LDA predicts that Al2ScYO6 [R3, No. 146] has an energy of mixing from ScAlO3 and YAlO3 in the R32 structure of -23.19 meV/atom.